First-principles data

## Tc2P3 [C2/m], conduction-band electrons
HSE06+SOC results
thermopower at 600 K for a doping level of 1e+18 cm⁻³: 4 μV K⁻¹
thermopower at 600 K for a doping level of 1e+19 cm⁻³: 4 μV K⁻¹
thermopower at 600 K for a doping level of 1e+20 cm⁻³: 4 μV K⁻¹
thermopower at 600 K for a doping level of 1e+21 cm⁻³: 3 μV K⁻¹

## KAuS [Cmcm], mobile holes (h⁺)
HSE06+SOC results
thermopower at 600 K for a doping level of 1e+18 cm⁻³: 679 μV K⁻¹
thermopower at 600 K for a doping level of 1e+19 cm⁻³: 482 μV K⁻¹
thermopower at 600 K for a doping level of 1e+20 cm⁻³: 293 μV K⁻¹
thermopower at 600 K for a doping level of 1e+21 cm⁻³: 138 μV K⁻¹

## monoclinic SiAs [C2/m], holes
HSE06+SOC results
thermopower at 600 K for a doping level of 1e+18 cm⁻³: 596 μV K⁻¹
thermopower at 600 K for a doping level of 1e+19 cm⁻³: 397 μV K⁻¹
thermopower at 600 K for a doping level of 1e+20 cm⁻³: 196 μV K⁻¹
thermopower at 600 K for a doping level of 1e+21 cm⁻³: 35 μV K⁻¹

## Ca3SbAs [Pmmn], electrons
HSE06+SOC results
thermopower at 600 K for a doping level of 1e+18 cm⁻³: -583 μV K⁻¹
thermopower at 600 K for a doping level of 1e+19 cm⁻³: -390 μV K⁻¹
thermopower at 600 K for a doping level of 1e+20 cm⁻³: -226 μV K⁻¹
thermopower at 600 K for a doping level of 1e+21 cm⁻³: -93 μV K⁻¹

## WGe2 [Pnma], conduction-band electrons
r2SCAN+SOC results
remark: The undoped crystal's own electrons and holes change the coefficient by 10 μV/K or more up to 10²⁰ per cm³ at 300 K, up to 10²¹ at 600 K and up to 10²¹ at 900 K, and the second set's often at heavier doping and lower temperature too. Those values, of which some even have their sign reversed, hang on the overlap, and on giving electrons and holes the same relaxation time. HSE06 gives these bands no gap
thermopower at 600 K for a doping level of 1e+18 cm⁻³: 9 μV K⁻¹
thermopower at 600 K for a doping level of 1e+19 cm⁻³: 9 μV K⁻¹
thermopower at 600 K for a doping level of 1e+20 cm⁻³: 6 μV K⁻¹
thermopower at 600 K for a doping level of 1e+21 cm⁻³: -32 μV K⁻¹

## Zn2SnSiN4 [I-4], mobile holes (h⁺)
HSE06+SOC results
thermopower at 600 K for a doping level of 1e+18 cm⁻³: 810 μV K⁻¹
thermopower at 600 K for a doping level of 1e+19 cm⁻³: 612 μV K⁻¹
thermopower at 600 K for a doping level of 1e+20 cm⁻³: 415 μV K⁻¹
thermopower at 600 K for a doping level of 1e+21 cm⁻³: 228 μV K⁻¹

## TlP5 [Pmc21], holes
r2SCAN+SOC results
remark: The undoped crystal's own electrons and holes change the coefficient by 10 μV/K or more up to 10¹⁸ per cm³ at 900 K, and the second set's often at heavier doping and lower temperature too. Those values hang on the gap, and on giving electrons and holes the same relaxation time. r2SCAN usually makes a gap too narrow. HSE06 gives these bands a gap of 1.67 eV
thermopower at 600 K for a doping level of 1e+18 cm⁻³: 725 μV K⁻¹
thermopower at 600 K for a doping level of 1e+19 cm⁻³: 526 μV K⁻¹
thermopower at 600 K for a doping level of 1e+20 cm⁻³: 330 μV K⁻¹
thermopower at 600 K for a doping level of 1e+21 cm⁻³: 147 μV K⁻¹

## MgZr4O9 [C2/m], mobile holes (h⁺)
HSE06+SOC results
remark: The holes are so heavy that they may hop rather than move in bands, which the calculation assumes
thermopower at 600 K for a doping level of 1e+18 cm⁻³: 716 μV K⁻¹
thermopower at 600 K for a doping level of 1e+19 cm⁻³: 518 μV K⁻¹
thermopower at 600 K for a doping level of 1e+20 cm⁻³: 322 μV K⁻¹
thermopower at 600 K for a doping level of 1e+21 cm⁻³: 142 μV K⁻¹